Computed values

Formula  System  Method  Remark  Result
gas-phase dissociative ionization e⁻ + HfCl3(NHMe) → HfCl2(NHMe) + Cl⁺ + 2 e⁻  -  PBE0-D3(BJ)//ωB97X-D3(BJ)  not checked against measurements  thermochemical threshold E_th(0 K) 18.21 eV
an adlayer of AlF on Mo(321)  1.11 nm² cell  rev-vdW-DF2  not checked against measurements; lies above a mixture of thinner and denser layers in rev-vdW-DF2  ΔE_ads per adsorbate (mean, 3.6 nm^-2, negative = exothermic) -3.15 eV; ΔE_ads per adsorbate (mean, 7.2 nm^-2, negative = exothermic) -3.07 eV; ΔE_ads per adsorbate (mean, 9.0 nm^-2, negative = exothermic) -3.09 eV; ΔE_ads per adsorbate (mean, 11.7 nm^-2, negative = exothermic) -3.02 eV